## ZrO2(-111) (monoclinic, clean surface), surface Zr atom (bonded to 6 O, and to O of the adsorbate; 1.4 Å below the adsorbate-free surface's top heavy atom) beside intact adsorbed MoO2Cl2, θ = 0.75 nm⁻²
r²SCAN ΔSCF on r²SCAN+rVV10 geometries results
remark: its lab check passed, but had no case like this; at best metastable, as a reacted form is lower; less sure for a transition metal in a compound
Zr 3d5/2 binding energy shift relative to the substrate peak: -0.07 eV
Zr 3d5/2 initial-state shift vs. the substrate line: -0.12 eV
final-state component of the Zr 3d5/2 CLS (referenced to the substrate line): 0.05 eV